Computed values

Sr$_2$AlSbO$_6$ (I4/m, No. 87)
functional: DFT-r2SCAN
E$_{form}$: -2.79 eV atom⁻¹